DFT results

crystal & space group & method & ΔH_f [eV atom⁻¹] & observed \\
\hline
FeB-type MnB & Pnma & MS2 & -0.44 & formation enthalpy = -75.3 kJ/mol (orthorhombic, 298.15 K) \\
Heusler AlHfPd2 & No. 225 & HSE06+D3 & -0.95 & - \\